Calculations on valence-band holes in ordered Sn0.25Ge0.5Si0.25 in I-42d, tetragonal with HSE06+SOC yield a maximum power factor divided by relaxation time at 300 K with a Seebeck coefficient magnitude of at least 100 μV/K of 6.5 ×10¹⁰ W/(m K² s), a maximum power factor divided by relaxation time at 600 K with a Seebeck coefficient magnitude of at least 100 μV/K of 26 ×10¹⁰ W/(m K² s) and a maximum power factor divided by relaxation time at 900 K with a Seebeck coefficient magnitude of at least 100 μV/K of 55 ×10¹⁰ W/(m K² s).
Calculations on electron carriers in titanium tin oxide Ti7Sn3O20 in Cmmm, orthorhombic with HSE06+SOC yield a maximum PF/τ at 300 K of 5.3 ×10¹⁰ W/(m K² s), a maximum PF/τ at 600 K of 12 ×10¹⁰ W/(m K² s) and a maximum PF/τ at 900 K of 18 ×10¹⁰ W/(m K² s).
Calculations on electron carriers in orthorhombic silicon diselenide with r2SCAN+SOC yield a maximum PF/τ at 300 K of 3.9 ×10¹⁰ W/(m K² s), a maximum PF/τ at 600 K of 11 ×10¹⁰ W/(m K² s) and a maximum PF/τ at 900 K of 23 ×10¹⁰ W/(m K² s).
With r2SCAN+SOC, we obtain for valence-band holes in tantalum nickel boride TaNiB2 in Pnma, orthorhombic (remark: The undoped crystal's own electrons and holes change the coefficient by 10 μV/K or more up to 10²¹ per cm³ at 300 K, up to 10²¹ at 600 K and up to 10²¹ at 900 K, and the second set's often at heavier doping and lower temperature too. Those values hang on the overlap, and on giving electrons and holes the same relaxation time. r2SCAN can close a real gap. HSE06 gives these bands no gap) a maximum PF/τ at 300 K of 0.11 ×10¹⁰ W/(m K² s), a maximum PF/τ at 600 K of 0.39 ×10¹⁰ W/(m K² s) and a maximum PF/τ at 900 K of 0.27 ×10¹⁰ W/(m K² s).
Calculations on valence-band holes in β-potassium carbonate with r2SCAN+SOC (remark: The holes are so heavy that they may hop rather than move in bands, which the calculation assumes) yield a maximum PF/τ at 300 K of 14 ×10¹⁰ W/(m K² s), a maximum PF/τ at 600 K of 15 ×10¹⁰ W/(m K² s) and a maximum PF/τ at 900 K of 12 ×10¹⁰ W/(m K² s).
Calculations on valence-band holes in lithium dysprosium antimonide Li3DySb2 in P-3m1, trigonal with HSE06 yield a maximum power factor divided by relaxation time at 600 K with a Seebeck coefficient magnitude of at least 100 μV/K of 9.1 ×10¹⁰ W/(m K² s) and a maximum power factor divided by relaxation time at 900 K with a Seebeck coefficient magnitude of at least 100 μV/K of 20 ×10¹⁰ W/(m K² s).
Calculations on electron carriers in calcium aluminum nitride Ca3AlN3 in P2_1/c, monoclinic with r2SCAN+SOC yield a maximum PF/τ at 300 K of 16 ×10¹⁰ W/(m K² s), a maximum PF/τ at 600 K of 29 ×10¹⁰ W/(m K² s) and a maximum PF/τ at 900 K of 36 ×10¹⁰ W/(m K² s).
Calculations on electrons in CuAlTe2 in I-42d with HSE06+SOC yield a maximum power factor divided by relaxation time at 300 K with a Seebeck coefficient magnitude of at least 100 μV/K of 25 ×10¹⁰ W/(m K² s).
With r2SCAN+SOC, we obtain for valence-band holes in calcium niobium nitride Ca2NbN3 in C2/c, monoclinic a maximum PF/τ at 300 K of 4.4 ×10¹⁰ W/(m K² s), a maximum PF/τ at 600 K of 12 ×10¹⁰ W/(m K² s) and a maximum PF/τ at 900 K of 21 ×10¹⁰ W/(m K² s).
With r2SCAN+SOC, we obtain for valence-band holes in chalcopyrite zinc germanium phosphide a maximum PF/τ at 300 K of 15 ×10¹⁰ W/(m K² s), a maximum PF/τ at 600 K of 43 ×10¹⁰ W/(m K² s) and a maximum PF/τ at 900 K of 76 ×10¹⁰ W/(m K² s).
Calculations on valence-band holes in TaSiAs in P4/nmm, tetragonal with HSE06+SOC yield a maximum PF/τ at 300 K of 1.0 ×10¹⁰ W/(m K² s), a maximum PF/τ at 600 K of 2.2 ×10¹⁰ W/(m K² s) and a maximum PF/τ at 900 K of 1.8 ×10¹⁰ W/(m K² s).
With r2SCAN+SOC, we obtain for valence-band holes in strontium calcium magnesium phosphide SrCaMgP2 in Cmc2_1, orthorhombic a maximum PF/τ at 300 K of 4.6 ×10¹⁰ W/(m K² s), a maximum PF/τ at 600 K of 16 ×10¹⁰ W/(m K² s) and a maximum PF/τ at 900 K of 28 ×10¹⁰ W/(m K² s).